First-principles data

Crystal, System, Method, Remark, Result
"HCHO(ads) on a-Al2O3, OH site density 7.2 /nm²", "not dissociated, surface concentration 0.90E14 cm-2", ωB97M-V//r²SCAN+rVV10, "not checked against measurements; one small patch, and a learned potential made the glass; the surface is metastable, as it has a lower form; at best metastable, as a reacted form is lower in r2SCAN+rVV10", binding energy to the surface (negative if bound) -0.93 eV
"CO2 adsorbate on Al3Ti(110), Al-terminated", -, r²SCAN+rVV10//rev-vdW-DF2, the same calculation in rev-vdW-DF2 missed its lab check, "ΔE_ads (negative for stable adsorption) -0.85 eV; E_form (ref. H2O(g), CH4(g), H2(g)) 1.47 eV"
"atomic Cl adsorbed on Si(100)-(2×1), with one H on each dimer atom", coverage 0.85 per nm², r²SCAN+rVV10, not checked against measurements; a bond of the surface opens, binding energy to the surface (negative if bound) -2.06 eV; ΔE_ads relative to ½ Cl2(g) -0.75 eV
"NH3 on C(111):H (diamond, one H per topmost C)", "not dissociated, surface concentration 1.14E14 cm-2", r²SCAN+rVV10, not checked against measurements, binding energy to the surface (negative if bound) -0.14 eV